Calculated properties

formula	space group	method	volume [Å³/atom]
TaSiC2	P-4m2	PET-OMAD-S (machine-learned potential)	12.2
WNb	Pm-3m	SevenNet-l3i5 (machine-learned potential)	17.1
Hf2CO	R-3m	DFT (PBEsol)	12.0
Si₄Ge₃C	P-43m	GFN1-xTB (tight binding)	19.5